Within SOGGA, AgZnInSe3 [No. 8] is found to have a lowest zone-center optical phonon frequency (negative if imaginary) of 30.23 cm-1. Li2SrGeSe4 [I-42m] (at 2 GPa) was studied in PBEsol, where its harmonic mean of the directional hole effective masses equals 0.540 m_0 and its 50th-percentile optical transition energy equals 5.190 eV. Within PBEsol, Cd3Zn2S5 [I-4m2] is found to have a density ρ of 4.650 g/cm³, a mean NN distance of 2.412 Å, an a of 3.966 Å, a length of lattice vector c of 28.53 Å and a ⟨dNN⟩ (S site, 4-fold coordination) of 2.446 Å. ordered Y3Sc0.5Al0.5N4 [No. 10] was studied in GW (G0W0 from HSE06), where its strong-absorption edge at α = 10 × 10⁴ cm⁻¹ equals 2.049 eV, its 589 nm reflectivity equals 29.42 %, its real refractive index (589 nm) equals 3.273, its imaginary part of the refractive index at 589 nm equals 0.538, its real refractive index (193 nm) equals 2.593 and its imaginary part of the refractive index at 193 nm equals 1.086. ordered NaMg0.5Cd0.5F3 [No. 146] was studied in HSE06, where its calculated minimum vertical band gap equals 6.474 eV. Within SevenNet-0 (machine-learned potential), Ta4Nb5 [No. 164] is found to have an incompressibility of 185 GPa. Within r2SCAN, γ-TiAl [P4/mmm] (+2.25% uniaxial strain along [110]) is found to have an a of 2.837 Å, a length of lattice vector c of 4.027 Å, a density ρ of 3.836 g/cm³, a mean NN distance of 2.822 Å, a distance from titanium to the closest atom in its first coordination shell of 2.822 Å and a maximum first-shell Ti–neighbour separation r_max of 2.863 Å. When TiAl (tetragonal P4/mmm) is measured, a = 2.831, c = 4.067 Å (phase in multiphase Ta-doped Ti-Al alloy, XRD Rietveld refinement). When unstrained TiAl (γ, tetragonal, P4/mmm) is measured, the density is 3.84 g/cm³. Within PBEsol, Pd2AgCu3 [No. 123] is found to have a D(E) averaged from about 0.2 eV below to about 0.2 eV above EF of 0.242 states/eV per atom, a Hill shear modulus of 43.46 GPa, an E_Hill of 119.9 GPa, a relative total energy (I4/mmm phase taken as zero) of 4.73 meV atom⁻¹ and a Poisson's ratio (Voigt–Reuss–Hill average) of 0.380.